Simulation summary

| compound | case | theory | remark | result |
|---|---|---|---|---|
| amorphous HfO2 with 6.7 OH per nm² | tetrakis(dimethylamido)hafnium adsorbed on a full inhibitor layer of (dimethylamino)dimethyl(3,3,3-trifluoropropyl)silane (bound by SiMe2(C2H4CF3)(NMe2) + H* → SiC5H10F3* + C2H7N; 1.7 per nm²), 1.19 nm² cell | rev-vdW-DF2//r2SCAN+rVV10 | not checked against measurements; one patch of a glass that a learned potential made | adsorption energy of the intact molecule, negative when bound -0.65 eV |
| native cobalt oxide, modelled as wurtzite CoO(0001) with 5.7 bridging OH/nm² | reaction O-H* + Hf(NMe2)4 → O-Hf(NMe2)3* + HNMe2 (Hf(NMe2)4 = tetrakis(dimethylamido)hafnium) at a full inhibitor layer of 3-hexyne (bound by hexyne + H* → C6H11*; 2.8 per nm²), less one molecule per cell,, 1.40 nm² cell, gas at 10 Pa | transition-state theory on rev-vdW-DF2//r2SCAN+rVV10 | not checked against measurements; from a constrained structure, not a true saddle; the separated products may be too high; the top may be a constrained point on the way into the layer; this method nearly closes the oxide's gap; with estimated vibrations | log10 of the net rate per site in s⁻¹ at 150 °C, for this reaction in the absence of competing ones -4.2; log10 of the net rate per site in s⁻¹ at 250 °C, for this reaction in the absence of competing ones -4.1; log10 of the net rate per site in s⁻¹ at 350 °C, for this reaction in the absence of competing ones -3.9 |
| OH-terminated a-MoO₃ (4.1 OH/nm²) as a model for molybdenum native oxide | H2 adsorbed on a full inhibitor layer of ethanol (bound by EtOH + OH* → C2H5O* + H2O; 3.4 per nm²), 1.46 nm² cell | transition-state theory on optB88-vdW//r2SCAN+rVV10 | r2SCAN+rVV10 missed its lab check on layers' densities and losses; one patch of a glass that a learned potential made | decadic logarithm of the molecular desorption rate constant in s⁻¹ at 150 °C 12.9 |
| hydroxylated wurtzite ZnO(0001), with 5.6 bridging OH per nm² | reaction C6H6N* + H* → aniline at a full inhibitor layer of aniline (bound by aniline + OH* → C6H6N* + H2O; 4.9 per nm²), 1.44 nm² cell | r2SCAN+rVV10 | this method missed its lab check on layers' densities and losses; the initial surface has a lower form; the polar slab has an unscreened field | activation energy barrier 1.82 eV; ΔE_rxn (adsorbed products) 1.05 eV; energy of reaction to the separated products 1.96 eV |
| clean Cu(111) surface | triisobutylaluminium adsorbed, 1.48 nm² cell | r2SCAN+rVV10 | - | change in the cell's dipole moment on adsorption (positive if its positive end points outward) 0.37 e Å; change in work function upon adsorption -0.45 eV; ZPVE contribution to the adsorption energy -0.13 eV; ΔS_ads^harm at 250 °C, 1 bar -202 J/(mol K) |
| methylated amorphous SiO2 (a model of SiOCH), with 2.8 Si-CH3 and 1.4 OH per nm² | reaction PhPO3H2 → C6H6O3P* + H* (by O-H scission, opening one of the surface's Si-O bonds; PhPO3H2 = phenylphosphonic acid), 1.45 nm² cell, gas at 10 Pa | transition-state theory on HSE06-D3(BJ)//r2SCAN+rVV10 | r2SCAN+rVV10 missed its lab check on sticking probabilities; a lower path may exist; one patch of a glass that a learned potential made; the slab may have a lower form; with estimated vibrations | lg(k/s⁻¹) for the reaction starting from the adsorbed state, 250 °C -5.3 |
| clean Mo(110) compared with amorphous Ta₂O₅ with an OH density of 4.7 nm⁻² | initial uptake of dicarbonyl(methylcyclopentadienyl)(nitrosyl)molybdenum with no inhibitor, precursor at 10 Pa | transition-state theory on rev-vdW-DF2//r2SCAN+rVV10 (no better than guessing on published processes) | this method missed its lab check on sticking probabilities; first steps on ideal surfaces, not a film's selectivity; one patch of a glass that a learned potential made; the slab has a lower form; this approach missed its lab check on selectivity; uptake on Mo(110) may be too high; uptake on Ta2O5 may be too high | log10 of the relative uptake rate on Mo(110) versus Ta₂O₅ at 150 °C 6.8; log10 of the relative uptake rate on Mo(110) versus Ta₂O₅ at 250 °C 6.6; log10 of the relative uptake rate on Mo(110) versus Ta₂O₅ at 350 °C 6.5 |
| clean Rh(111) surface | reaction MoO2Cl2 → MoOCl2* + O* at a full inhibitor layer of aniline (bound by aniline → C6H6N* + ½ H2; 3.0 per nm²), 0.99 nm² cell | optB88-vdW//r2SCAN+rVV10 | not checked against measurements; an unconfirmed saddle; its electronic state is in doubt; r2SCAN+rVV10's magnetism here may be an artefact | transition-state energy referenced to the reactants at infinite separation 0.28 eV; Ea from the adsorbed state 1.34 eV; ΔE‡ shift of the TS level by the inhibitor (inhibited − uninhibited, best site on each) 1.32 eV |